Computed values

cubic GeNi7 (Fm-3m); vdW-DF-C09 (remark: doubtful: it includes the strain energy of another functional's geometry); ΔEf: -0.13 eV per atom
monoclinic GaIn3S3Te (Pm), (001) in-plane biaxial strain of +1%; r²SCANh; calculated band gap Eg: 1.93 eV
tetragonal AlCuIrNi (P4mm); DFT (PBEsol); ΔEf: -0.17 eV per atom
monoclinic AlNO8SiY4 (P21/c); DFT-LDA; calculated Eg (direct): 3.856 eV
hexagonal Ag4PtSr (P-6m2); r2SCAN meta-GGA; N(E) within ~0.2 eV of EF: 0.294 states/eV per atom
monoclinic CLa2NNi4Sb2 (C2/m), -0.75% strain applied along the [010] axis; r²SCAN+SOC; calculated band gap Eg: 0.00 eV
LaIrCoSi2 (I-4m2); HSE06 hybrid DFT; calculated band gap Eg: 0.00 eV
SrSb4O6Br2 (I4/mmm), +1.5% biaxial strain in the (001) plane, other dimensions held; SevenNet-l3i5+D3(BJ) (machine-learned potential); strain energy Es: 3.972 meV/atom; mean biaxial stress (tension positive): 2.324 GPa
monoclinic Bi2Cu4InNi5 (Cm); MACE-MPA-0 (machine-learned potential); mean atomic volume: 14.4 Å³ per atom
trigonal Pt2Te6V (P-3m1); r²SCAN+D3(BJ); crystallographic density Dx: 8.817 g/cm³; mean NN distance: 2.706 angstrom; cell parameter a: 3.989 angstrom; lattice parameter c: 16.49 angstrom; mean distance d_avg of the 3 nearest atoms from the Te site: 2.708 angstrom
rhombohedral N5Nb4Ta (R-3m), pressurized to 6 GPa; r2SCAN meta-GGA; mean atomic volume: 10.5 Å³ per atom
tetragonal Ir2LaZn2 (I4/mmm); N12; N(E) within ~0.2 eV of EF: 0.517 states/eV per atom; Hill shear modulus: 26.48 GPa; Young's modulus (Voigt–Reuss–Hill average): 74.27 GPa; stiffness matrix element C11: 174.0 GPa; stiffness matrix element C12: 79.12 GPa; stiffness matrix element C13: 117.0 GPa
LiGe2 (R-3m), +1% uniaxial strain along [0001]; DFT-LDA; calculated band gap Eg: 0.00 eV
trigonal Ag2F6Tc (P-3m1); PET-MAD-S 1.6 (machine-learned potential); frequency of the lowest Γ-point optical mode (negative values denote imaginary frequencies): -92.69 cm^-1
Ca2Ir4LiSi3 (P-4m2); DFT (PBEsol); N(E) within ~0.2 eV of EF: 0.342 states/eV per atom; Hill shear modulus: 58.77 GPa; Young's modulus (Voigt–Reuss–Hill average): 155.9 GPa; stiffness matrix element C11: 231.7 GPa; stiffness matrix element C12: 102.0 GPa; stiffness matrix element C13: 118.2 GPa
orthorhombic CuFeGe (Cmcm); SevenNet-0 (machine-learned potential); Γ-point frequency of the computational cell's topmost phonon branch: 209.9 cm^-1
trigonal NbReS3Se (P3m1); r²SCAN+rVV10; magnetic moment per atom: 0.16 μ_B/atom
BaZnO2 (P3121), -2.4% biaxial strain in the (10-10) plane; r2SCAN meta-GGA; mh* (harmonic average over directions): 2.323 m₀; strain energy Es: 8.203 meV/atom; mean biaxial stress (tension positive): -3.132 GPa
ZrCoGe (Pnma), +2% uniaxial strain along [010]; PET-OMAD-S (machine-learned potential); mean atomic volume: 15.1 Å³ per atom
BaCuNiF6 (C2); sX-LDA; highest spin moment of any atom: 1.847 Bohr magnetons; median ħω of optical transitions: 21.51 eV
rhombohedral CuPSeTe (R3m); DFT (PBEsol) (remark: doubtful: the gap is so narrow that the bands may be crossed or inverted); calculated Eg (direct): 0.152 eV
tetragonal CaNiSn (P4/nmm), +2% strain applied along the [001] axis; PBEsol+SOC; N(E) within ~0.2 eV of EF: 0.742 states/eV per atom
Hf5Zn (P4/mmm); DFT (PBEsol); crystallographic density Dx: 13.11 g/cm³; mean NN distance: 2.978 angstrom; cell parameter a: 3.146 angstrom; lattice parameter c: 12.25 angstrom; mean distance d_avg of the 12 nearest atoms from the Hf site: 3.085 angstrom
triclinic Cu2Se2SnTe2Zn (P1), P1-type order, 50% pairs of dissimilar atoms; PET-OMat-S (machine-learned potential); Hill shear modulus: 16.31 GPa; Young's modulus (Voigt–Reuss–Hill average): 43.90 GPa; Γ-point frequency of the computational cell's topmost phonon branch: 225.6 cm^-1; E − E(C2 ordering): 47.28 meV/atom; Poisson's ratio (Hill): 0.346; longitudinal wave velocity of the polycrystalline aggregate: 3.505 km s⁻¹
monoclinic InN4Sc3 (C2/c); DFT (PBEsol); mh* (harmonic average over directions): 0.567 m₀
orthorhombic ClCs2I3Sr (Immm), lattice parameters set to Cs2CaClI3 values; HSE06 hybrid DFT; calculated band gap Eg: 5.04 eV
monoclinic C13H11Br2N2Sb (Cm), (001) in-plane biaxial strain of -0.8%; DFT (PBEsol) (remark: doubtful); mh* (harmonic average over directions): 5.852 m₀
tetragonal Ir8Ni (I4/mmm), pressurized to 15 GPa; r2SCAN meta-GGA; N(E) within ~0.2 eV of EF: 1.009 states/eV per atom
rhombohedral Hg3Mn4S3Te4 (R3m); PET-OMat-S (machine-learned potential); frequency of the lowest Γ-point optical mode (negative values denote imaginary frequencies): 14.74 cm^-1
HfV2N (Cmmm); PBEsol+SOC; N(E) within ~0.2 eV of EF: 1.042 states/eV per atom
rhombohedral BaIn2O4 (R-3m), lattice parameters set to BaBi2O4 values; r²SCAN+D3(BJ); Hill shear modulus: 25.43 GPa; Young's modulus (Voigt–Reuss–Hill average): 61.25 GPa; stiffness matrix element C11: 51.15 GPa; stiffness matrix element C12: 10.09 GPa; stiffness matrix element C13: 23.02 GPa
cubic Ag7Cu (Fm-3m); SG4; calculated band gap Eg: 0.00 eV